| Formula | Case | Method | Remark | Thermochemical threshold energy at 0 K [eV] |
|---|---|---|---|---|
| dissociative electron ionisation of an isolated FeBr molecule into Fe⁺, neutral Br and 2 outgoing electrons | - | B2GP-PLYP-D3(BJ)//ωB97X-D3(BJ) | not checked against measurements; includes a large, rough spin-orbit shift; a ground state's spin is unsure | 10.60 |
| the gas-phase dissociative electron attachment e⁻ + Al(NMe2)2 → Al(NMe2) + NMe2⁻ | - | PBE0-D3(BJ)//ωB97X-D3(BJ) | not checked against measurements | 1.57 |
| gas-phase dissociative ionization e⁻ + Et2S → CH3CH2S + C2H5⁺ + 2 e⁻ | parent molecule: diethyl sulfide | B2GP-PLYP-D3(BJ)//ωB97X-D3(BJ) | not checked against measurements | 11.03 |
| gas-phase dissociative ionization e⁻ + AcOEt → CH3CHOC(O)CH3 + H⁺ + 2 e⁻ | parent molecule: ethyl acetate | B2GP-PLYP-D3(BJ)//ωB97X-D3(BJ) | this method's mean absolute error is over its lab check's limit | 17.62 |
| gas-phase dissociative electron attachment e⁻ + SiCl2(NEtMe) → SiCl(NEtMe) + Cl⁻ | - | PBE0-D3(BJ)//ωB97X-D3(BJ) | not checked against measurements | -0.67 |
| gas-phase electron-impact dissociative ionization e + TaHCl2 → TaCl2⁺ + H + 2e | - | CCSD(T)//ωB97X-D3(BJ) | not checked against measurements | 10.87 |
| the gas-phase dissociative ionization e⁻ + CoH2F → CoHF + H⁺ + 2 e⁻ | - | B2GP-PLYP-D3(BJ)//ωB97X-D3(BJ) | not checked against measurements; a ground state's spin is unsure; a species has a lower, rearranged form | 14.28 |
| gas-phase ion-pair formation e⁻ + ZrF(NMe2)2 → ZrF(NMe2)⁺ + NMe2⁻ + e⁻ | - | B2GP-PLYP-D3(BJ)//ωB97X-D3(BJ) | not checked against measurements | 9.72 |
| the gas-phase ion-pair formation e⁻ + SiBrI → SiBr⁺ + I⁻ + e⁻ | - | PBE0-D3(BJ)//ωB97X-D3(BJ) | not checked against measurements | 7.37 |
| the gas-phase dissociative electron attachment e⁻ + Al(AsH3) → Al⁻ + AsH3 | - | r²SCAN-D4//ωB97X-D3(BJ) | not checked against measurements | -0.26 |
| gas-phase dissociative electron attachment e⁻ + WF5(NHtBu) → WF5 + NHtBu⁻ | - | B2GP-PLYP-D3(BJ)//ωB97X-D3(BJ) | not checked against measurements | 2.75 |
| gas-phase dissociative ionization e⁻ + nPrNH2 → nPr⁺ (rearranged) + NH2 + 2 e⁻ | parent molecule: propylamine | r²SCAN-D4//ωB97X-D3(BJ) | - | 10.50 |
| H⁻ formation from gas-phase SnH by electron attachment with loss of atomic Sn | - | B2GP-PLYP-D3(BJ)//ωB97X-D3(BJ) | not checked against measurements; an atom's spin-orbit lowering may be too small | 1.94 |
| gas-phase ion-pair formation e⁻ + HfF4(SMe2) → HfF3(SMe2)⁺ + F⁻ + e⁻ | - | B2GP-PLYP-D3(BJ)//ωB97X-D3(BJ) | not checked against measurements | 9.29 |
| S⁻ formation from gas-phase LuS by electron attachment with loss of atomic Lu | - | PBE0-D3(BJ)//ωB97X-D3(BJ) | not checked against measurements; includes a large, rough spin-orbit shift; an atom's spin-orbit lowering may be too small | 3.19 |
| gas-phase dissociative ionization e⁻ + Ti(MeCp)F3 → TiF3 + MeCp⁺ + 2 e⁻ | - | r²SCAN-D4//ωB97X-D3(BJ) | not checked against measurements; a ground state's spin is unsure | 11.10 |